Simulation summary

Ho2Th (space group Immm), (101) surface
functional: r²SCAN
γ_surf: 1.04 J/m2

monoclinic Ta3Al2Si4 (space group C2, monoclinic), (2 0 1)-oriented surface
functional: r²SCAN
γ_surf: 2.18 J/m2

tetragonal CaSnSe2 (space group P4/mmm, tetragonal)
functional: r2SCAN+rVV10
mean atomic volume: 26.4 Å³ per atom

tetragonal Li2SnSiS4 (space group I-42m, tetragonal)
functional: G0W0@HSE06 with spin-orbit coupling
signed inversion gap at the G0W0 level (negative when bands are inverted): 3.37 eV
G0W0 class margin: 3.37 eV

half-Heusler LiCdP, (1 1 0)-oriented surface
functional: r²SCAN
γ_surf: 0.67 J/m2

V6O11 (space group P-1)
functional: r2SCAN+U
net magnetic moment μ: 0.47 μ_B/atom

rocksalt magnesium selenide (space group Fm-3m, cubic)
functional: r²SCAN
enthalpy of formation: -1.46 eV/atom
lab value: formation enthalpy = -272 kJ/mol (NaCl type (B1), 298 K)

orthorhombic Ba(H2Se)(SeH)2 (space group Pmc2_1, orthorhombic)
functional: HSE06
calculated minimum direct energy gap: 4.04 eV

tetragonal Y5AlSe4 (space group I4/m, tetragonal)
functional: r²SCAN
elastic shear modulus: 45 GPa
modulus of elasticity: 112 GPa

orthorhombic Li6RhIn (space group Amm2, orthorhombic)
functional: derived from ABINIT (r2SCAN) and from the RPA on the volume (on r2SCAN's orbitals)
contraction due to the RPA correction: 1.7 %

LiCaN (space group Pnma)
functional: diffusion Monte Carlo on cohesion (with LDA's fixed nodes)
cohesive energy E_coh from diffusion quantum Monte Carlo: 3.47 eV/atom

orthorhombic Fe3Pd13 (space group Amm2, orthorhombic)
functional: r²SCAN
mean atomic volume: 14.6 Å³ per atom